Simulation summary

Compound  Space group  System  Method  O LVM energy (lowest of 3 modes, fixed host) [meV]  Second-lowest of the three local vibrational mode energies of O (host atoms fixed) [meV]  Highest vibrational mode energy ħω of O (host atoms fixed) [meV]
NbN  #187  oxygen trapped by the nitrogen vacancy, O coordinated by 6 Nb and 2 N  r2SCAN  55  56  56